{"compound": "LiCrGe2O6(001)", "space_group": "C2/c", "system": "10.2 Å film", "method": "r2SCAN+rVV10", "ionization potential [eV]": 6.13}
{"compound": "La2Si2O7", "space_group": "C2/m", "system": "(110) surface, 17.0 Å film", "method": "r2SCAN+D4", "ionization potential [eV]": 5.62}
{"compound": "Sc2Se3(010)", "space_group": "P2_1/m", "system": "7.6 Å film", "method": "r2SCAN+D3(BJ)-ATM", "ionization potential [eV]": 6.10}
{"compound": "Ag2HgGeS2Se2(110)", "space_group": "Fmm2", "system": "11.5 Å film", "method": "PBEsol", "ionization potential [eV]": 5.90}
{"compound": "RbAlSbH(11-20)", "space_group": "R3m", "system": "4.4 Å film", "method": "TASK", "ionization potential [eV]": 3.70}
{"compound": "Cd2HgZn2S5(010)", "space_group": "Cm", "system": "6.0 Å film", "method": "r2SCAN+D3(BJ)-ATM", "ionization potential [eV]": 6.04}
{"compound": "CaGa2SiN4(100)", "space_group": "I-42m", "system": "12.3 Å film", "method": "HSE06", "ionization potential [eV]": 6.04}
{"compound": "Sn2S3Se", "space_group": "C2/m", "system": "sheet, 2 layers", "method": "PBEsol+D3", "ionization potential [eV]": 6.25}